Calculated properties

According to RPBE, oxygen at the sigma-3 (110) CSL twist boundary of body-centred cubic Mo (1 solute atom per 0.84 nm²) (remark: the same calculation in r2SCAN missed its lab check) has an E_seg,min (from a bulk Mo interstitial site, negative if bound) of -1.27 eV.